{"compound": "surface-bound CH3C on the (321) facet of molybdenum", "system": "simulation cell of 1.11 nm² in the surface plane", "method": "rev-vdW-DF2", "mean formation energy per adsorbate (9.9 per nm², against CH4(g) and H2(g)) [eV]": 1.33, "mean formation energy per adsorbate (10.8 per nm², against CH4(g) and H2(g)) [eV]": 1.49}
{"compound": "an adlayer of NH on Ru(0001)", "system": "1.02 nm² cell", "method": "RPBE//rev-vdW-DF2", "mean formation energy per adsorbate (1.0 per nm², against NH3(g) and H2(g)) [eV]": -0.26, "mean formation energy per adsorbate (3.9 per nm², against NH3(g) and H2(g)) [eV]": -0.18, "mean formation energy per adsorbate (5.9 per nm², against NH3(g) and H2(g)) [eV]": -0.04, "mean formation energy per adsorbate (7.9 per nm², against NH3(g) and H2(g)) [eV]": -0.01, "mean formation energy per adsorbate (9.8 per nm², against NH3(g) and H2(g)) [eV]": 0.11, "mean formation energy per adsorbate (11.8 per nm², against NH3(g) and H2(g)) [eV]": 0.28}
{"compound": "layer of C(ads) on Si-terminated hex-MoSi2(10-11)", "system": "simulation cell of 1.07 nm² in the surface plane", "method": "r2SCAN+rVV10//rev-vdW-DF2", "remark": "not checked against measurements", "mean formation energy per adsorbate (0.9 per nm², against CH4(g) and H2(g)) [eV]": 1.67}
{"compound": "surface-bound SiH on the (211) facet of rhodium", "system": "simulation cell of 1.07 nm² in the surface plane", "method": "RPBE//rev-vdW-DF2", "mean formation energy per adsorbate (15.0 per nm², against SiH4(g) and H2(g)) [eV]": -0.95}